DFT results

Q: What does r2SCAN+D3(BJ)-ATM give for trigonal MgZn2S2Te in #156?
A: The calculated widest gap near the Fermi level is 1.018 eV and the calculated gap between filled and empty levels is 1.018 eV.

Q: What does LDA give for tetragonal LaYO2Te in #107?
A: The calculated widest gap near the Fermi level is 1.531 eV and the calculated gap between filled and empty levels is 1.531 eV.

Q: What does revM11 give for a vanadium-on-Ta substitution in ferroelectric lithium metatantalate (on 1 of 14 sublattice sites)?
A: The calculated widest gap near the Fermi level is 10.24 eV and the calculated gap between filled and empty levels is 10.24 eV.
Experiment gives undoped LiTaO3 (R3c) a band gap of 4.7 eV.

Q: What does r2SCAN give for Na substituting for Mg in Mg2CuAlSe4 in I-42m (1 in 8)?
A: The calculated widest gap near the Fermi level is 2.127 eV and the calculated gap between filled and empty levels is 0.000 eV.

Task: estimate the HSE06 result for Hf substituting for Sc (site 3 of 3) in Y2Sc3In2N7 in R3m (1 in 9).
Answer: calculated widest gap near the Fermi level 1.414 eV and calculated gap between filled and empty levels 0.000 eV

Task: estimate the r2SCAN0 result for a S-on-Se substitution (site 2 of 2) in orthorhombic MgSe (magnesium selenide) in #59 (4.17% S-doped).
Answer: calculated widest gap near the Fermi level 4.644 eV and calculated gap between filled and empty levels 4.644 eV
When undoped MgSe (zincblende, F-43m) is measured, the band gap is 4.0 eV.

Q: What does HLE17 give for Sn3Ge3Se2Te4 in P1?
A: The calculated widest gap near the Fermi level is 0.862 eV and the calculated gap between filled and empty levels is 0.862 eV.

Task: estimate the HSE06 result for a neutral Si vacancy (site 1 of 2) in TiSi3O8 in C2 (24-atom cell).
Answer: calculated widest gap near the Fermi level 2.426 eV, calculated gap between filled and empty levels 2.160 eV, net spin moment of the cell 2 μB and largest spin moment on one atom 0.729 μB

Q: What does HSE06 give for triclinic SbAlTe3 in #2?
A: The calculated widest gap near the Fermi level is 0.309 eV and the calculated gap between filled and empty levels is 0.309 eV.

Task: estimate the r2SCAN result for a neutral O vacancy (next to 3 Mg and 3 Ni) in Mg5Ni3O8 in R-3m (32-atom cell) (remark: doubtful: the moment doesn't fit the electron count, so bands are partly filled on this k-mesh).
Answer: calculated widest gap near the Fermi level 0.908 eV and calculated gap between filled and empty levels 0.000 eV

Q: What does HSE06 give for a Sn-on-Si substitution (site 1 of 3) in breyite (monocalcium silicate) in #2 (on 1 of 6 sublattice sites)?
A: The calculated widest gap near the Fermi level is 5.307 eV and the calculated gap between filled and empty levels is 5.307 eV.

Q: What does HSE06 give for trigonal SrHfV2O8 in #164?
A: The calculated widest gap near the Fermi level is 4.665 eV and the calculated gap between filled and empty levels is 4.665 eV.

Task: estimate the HSE06 result for a neutral Zr-site vacancy (site 3 of 4) in triclinic CaPb3Zr4O12 in #1 (40-atom supercell).
Answer: calculated widest gap near the Fermi level 2.590 eV and calculated gap between filled and empty levels 2.590 eV

Task: estimate the GW (G₀W₀@r2SCAN) result for monoclinic Cd2Zn3STe4 in #8.
Answer: calculated widest gap near the Fermi level 1.086 eV and calculated gap between filled and empty levels 1.086 eV

Task: estimate the HSE06 result for an I-on-Se substitution (next to 6 Ge) in monoclinic Sn2Ge5Se2Te5 in #8 (on 1 of 6 sublattice sites).
Answer: calculated widest gap near the Fermi level 0.611 eV and calculated gap between filled and empty levels 0.000 eV

Task: estimate the DD-r2SCANH result for a neutral Ba-site vacancy (site 2 of 2) in monoclinic Ba2CN2BrI in #8 (28-atom supercell).
Answer: calculated widest gap near the Fermi level 3.811 eV, calculated gap between filled and empty levels 1.317 eV, net spin moment of the cell 2 μB and largest spin moment on one atom 0.452 μB